First-principles data

clean (110) AlAs, reaction Te (adatom) + As (top layer) → Te (top layer) + As (adatom) (incorporation of an adatom), in-plane supercell area of 1.36 nm² by rev-vdW-DF2//r2SCAN+rVV10 (remark: not checked against measurements) => energy of incorporation, negative if favored 0.05 eV
clean GaSb (110) facet, reaction Te (adatom) + Sb (top layer) → Te (top layer) + Sb (adatom) (incorporation of an adatom), A = 1.58 nm² per surface cell by rev-vdW-DF2//r2SCAN+rVV10 (remark: not checked against measurements) => ΔE of incorporation (negative = energetically favorable) -0.32 eV
clean InAs (110) facet, reaction Si (adatom) + In (top layer) → Si (top layer) + In (adatom) (incorporation of an adatom), A = 1.57 nm² per surface cell by r2SCAN+rVV10 (remark: not checked against measurements) => ΔE of incorporation (negative = energetically favorable) -1.05 eV
clean GaAs(110), reaction Sn (adatom) + Ga (top layer) → Sn (top layer) + Ga (adatom) (incorporation of an adatom), 1.35 nm² cell by r2SCAN+rVV10 (remark: not checked against measurements) => ΔE of incorporation (negative = energetically favorable) -0.03 eV